DFT results

According to SCAN, FeIO₆Rb (space group P312) (under 20 GPa) has a magnetization M of 0.22 Bohr magnetons per atom. According to hybrid DFT (HSE06), Ta2RhNi8 (space group C2/m) has a density of states within about 0.4 eV of the Fermi energy of 0.597 states/eV per atom. According to hybrid DFT (HSE06), Cl₄In₂NaTl (space group P2/m) has an electron effective mass m* of 0.46 m_0. At the DFT (LDA) level, RuSi₂ (space group P4/mmm) shows an E_form of -0.46 eV/atom. Measurements on RuSi2 (phase not stated) find a formation enthalpy of -16 kcal/mol (298 K).